| Compound | Symmetry | System | Method | Remark | Substitutional energy [eV] |
|---|---|---|---|---|---|
| thortveitite (scandium pyrosilicate) | - | Sn on the Sc site (Sn_Sc), 1 in 10 | RPBE | doubtful: it includes the strain energy of another functional's geometry | 6.9 |
| CrSi2 | I4/mmm | V substituting for Cr, 1 in 9 | SevenNet-l3i5 (machine-learned potential) | - | 0.1 |
| PbRu3O8 | C2/m, no. 12 | Sb on the Ru site (Sb_Ru) (site 2 of 2), 1 in 6 | PBEsol | - | -0.4 |
| Sr2TiNbO6 | I4/m, no. 87 | Sc on the Sr site (Sc_Sr), 1 in 6 | AM05 | doubtful: it includes the strain energy of another functional's geometry | 1.8 |
| cubic F6K2Si | Fm-3m | substitutional Rb on the K site, 1 in every 8 substituted | MACE-MPA-0 (machine-learned potential) | - | 0.0 |
| rhombohedral tungsten(IV) sulfide | - | Cl on the S site (Cl_S) (site 1 of 2), 1 in 32 | PET-OMat-S+D3(BJ) (machine-learned potential) | - | 0.7 |
| SnGe3SSe3 | Pm | Bi substituting for Ge (next to 1 S and 2 Se), 1 in 12 | rev-vdW-DF2 | doubtful: it includes the strain energy of another functional's geometry | 0.6 |
| W2MoN3 | P-6m2 | Sb substituting for W, 1 in 8 | r²SCAN | - | -0.1 |
| GeSi7 | R3m | In substituting for Si (site 1 of 7), 1 in 28 | RPBE | doubtful: it includes the strain energy of another functional's geometry | 1.2 |
| chalcopyrite cadmium germanium diarsenide | - | Ga on the Ge site (Ga_Ge), 1 in 8 | PET-OMAD-S (machine-learned potential) | - | -0.3 |
| CoCuSi2 | Pmc21, no. 26 | Ni on the Co site (Ni_Co), 1 in 8 | SevenNet-0 (machine-learned potential) | doubtful: it relaxed to a cell whose proportions differ from the given one's by over 8% | 0.2 |
| TaIrCo2 | P4/mmm | Pd substituting for Ir, 1 in 8 | PBEsol | doubtful: it includes the strain energy of another functional's geometry | 0.5 |